First-principles data

[DFT (r2SCAN)] (1 0 0) SrLa7 surface (space group Immm), slab thickness = 5.5 Å: work function Φ = 2.7 eV
[r2SCAN+SOC] (1 1 0) Pt4PdCu4 surface (space group I4/mmm), slab thickness = 11.3 Å: work function Φ = 5.0 eV
[DFT (r2SCAN)] (11-20) HfZr2TiN4 surface (space group P3m1), slab thickness = 7.7 Å: work function Φ = 3.9 eV
[HISS] (0 1 0) Pd4Cu3In2 surface (space group C2/m), slab thickness = 8.1 Å: work function Φ = 4.4 eV
[DFT (PBEsol)] (1 0 0) Ti4Nb4Ir surface (space group I4/mmm), slab thickness = 9.6 Å: work function Φ = 3.6 eV
[hybrid DFT (HSE06)] (11-20) TiTaAlN surface (space group P-6m2), slab thickness = 4.5 Å: work function Φ = 3.7 eV
[N12] BaMgAg (space group I4/mmm), (100) surface, 4.7 Å film: work function Φ = 2.4 eV
[DFT (r2SCAN)] (11-20) SrIrZn2 surface (space group R-3m), slab thickness = 8.6 Å: work function Φ = 3.7 eV
[hybrid DFT (HSE06)] (1 0 0) HfAuN surface (space group I4/mmm), slab thickness = 7.7 Å (remark: doubtful: this k-mesh is coarse for a metal): work function Φ = 3.7 eV
[hybrid DFT (HSE06)] (0 1 0) LaY5Bi6 surface (space group C2/m), slab thickness = 13.4 Å: work function Φ = 3.9 eV
[AM05] (1 0 0) La2Ag2O5 surface (space group C2/m), slab thickness = 6.1 Å: work function Φ = 4.9 eV
[DFT (r2SCAN)] (11-20) Nb4ZnSnC2 surface (space group P-6m2), slab thickness = 4.8 Å: work function Φ = 3.9 eV
[r2SCAN+SOC] Sc3HfPd4 (space group R-3m), (11-20) surface, 11.6 Å film: work function Φ = 3.6 eV
[hybrid DFT (HSE06)] Hf2ZnIn (space group P4/mmm), (110) surface, 10.7 Å film: work function Φ = 4.1 eV
[WC] (0 1 0) RbCo3O6 surface (space group C2/m), slab thickness = 16.8 Å: work function Φ = 5.4 eV
[DFT (r2SCAN)] (0 0 1) LaPd2Au surface (space group Pmma), slab thickness = 13.7 Å: work function Φ = 3.8 eV
[DFT (PBEsol)] (1 1 0) Sc5Co4Sn surface (space group P4/mmm), slab thickness = 6.5 Å: work function Φ = 3.9 eV
[hybrid DFT (HSE06)] (0 0 1) Zr2InN surface (space group Cmcm), slab thickness = 4.6 Å: work function Φ = 3.4 eV
[hybrid DFT (HSE06)] (1 0 0) WAgCu surface (space group I4mm), slab thickness = 10.9 Å: work function Φ = 4.4 eV
[DFT (r2SCAN)] (1 1 1) Ti3Te surface (space group Pm-3m), slab thickness = 11.8 Å: work function Φ = 3.8 eV
[BEEF-vdW] Mg2Pd3Sn (space group P-3m1), (10-10) surface, 15.6 Å film: work function Φ = 4.0 eV
[HISS] (1 1 0) BaSr4Ca8 surface (space group C2/m), slab thickness = 15.5 Å: work function Φ = 2.7 eV
[HSE03] (10-10) FePt5 surface (space group P-62m), slab thickness = 4.1 Å: work function Φ = 4.9 eV
[optPBE-vdW] (11-20) Mg2Pd3Sn2 surface (space group R3m), slab thickness = 4.5 Å: work function Φ = 4.2 eV